Within r2SCAN+rVV10, the reaction [C5H4N]* + Mo(CO)6 → [C5H4N]Mo(CO)5* + CO at a full inhibitor layer of pyridine (bound by pyridine → C5H4N* + ½ H2; 4.5 per nm²), less one molecule per cell, on bare TiN(100) (1.78 nm² cell) (remark: not checked against measurements; from a constrained structure, not a true saddle) is found to have a transition-state energy relative to the separated reactants of 3.54 eV.

Within optB88-vdW//r2SCAN+rVV10, the reaction Hf(NMe2)4 → C8H23HfN4* + H* (by C-H scission; Hf(NMe2)4 = tetrakis(dimethylamido)hafnium) at a full inhibitor layer of butyltrihydroxysilane (bound by Si(nBu)(OH)3 → SiC4H11O3* + ½ H2; 5.4 per nm²) on bare W(110) (1.48 nm² cell) (remark: not checked against measurements; from a constrained structure, not a true saddle; includes a rearrangement of the surface; other bonds change too; the inhibitors move aside, over an unknown barrier) is found to have a transition-state energy relative to the separated reactants of 7.88 eV, an activation energy from the adsorbed state of 8.65 eV and a shift of the transition-state energy by the inhibitor, inhibited less uninhibited surface, each at its best site of 10.80 eV.